Crystal, Symmetry, System, Method, Result
(0001) Pd2SbTe2 surface, "P6_3/mmc, hexagonal", sites: 1, "RPA, on RPBE's structures", adsorption energy of OH in the random phase approximation 1.25 eV
RhTl, P4/mmm, "(101) surface, sites: 1", "RPA, on RPBE's structures", adsorption energy of OH in the random phase approximation 0.52 eV
Ru2Pd, P-3m1, "(0001) surface, sites: 1", "RPA, on RPBE's structures", adsorption energy of OH in the random phase approximation 0.67 eV
(0001) RhBi2 surface, "P31m, trigonal", sites: 1, "RPA, on RPBE's structures", adsorption energy of OH in the random phase approximation 0.68 eV; adsorption energy of OOH in the random phase approximation 3.84 eV; ΔΔE_ads(OH − OOH) at the RPA level -3.16 eV
(01-11) PdRhTe2 surface, "P-3m1, trigonal", sites: 1, "RPA, on RPBE's structures", adsorption energy of OH in the random phase approximation 0.99 eV
(111) FeNiB surface, "Fmmm, orthorhombic", sites: 1, "RPA, on RPBE's structures", adsorption energy of OH in the random phase approximation -0.38 eV